Calculated properties

Crystal & Space group & Method & Result \\
\hline
Cu2P3O9 & Cmcm & HSE06 hybrid DFT & computed least direct gap 0.17 eV \\
Li4TiOsO6 & C2, no. 5 & HSE06 hybrid DFT & computed least direct gap 2.31 eV \\
Sr2PbF8 & Cm, no. 8 & HSE06 hybrid DFT & computed least direct gap 4.44 eV; computed band gap with spin-orbit coupling 4.37 eV; computed least direct gap with spin-orbit coupling 4.46 eV \\
Pb2MnSbO8 & C2/m, no. 12 & HSE06 hybrid DFT & computed least direct gap 1.06 eV \\
C6H12CuN2O8 & Fdd2, no. 43 & HSE06 hybrid DFT & computed least direct gap 4.53 eV \\
RbGdFeO3 & P2_1/m, no. 11 & r2SCAN+U & computed least direct gap 1.97 eV \\
Ag2Zr3OF12 & R-3m, no. 166 & HSE06 hybrid DFT & computed least direct gap 5.18 eV; computed band gap with spin-orbit coupling 5.04 eV \\
Gd2Pd2O7 & Fd-3m & r2SCAN meta-GGA & computed least direct gap 1.57 eV \\
La3CeO6 & R-3, no. 148 & HSE06 hybrid DFT & computed least direct gap 2.30 eV \\
Li2Sr6Cr2ON8 & P-1, no. 2 & HSE06 hybrid DFT & computed least direct gap 2.80 eV; computed band gap with spin-orbit coupling 2.76 eV \\
SrMnSbF & P4/nmm & GW (G0W0@r2SCAN) & computed least direct gap 1.66 eV; computed band gap with spin-orbit coupling 1.40 eV; quasiparticle weight at valence top 0.73; quasiparticle weight at conduction bottom 0.70 \\
C19H14Cl2O2 & P-1 & HSE06 hybrid DFT & computed least direct gap 4.46 eV; computed band gap with spin-orbit coupling 4.45 eV \\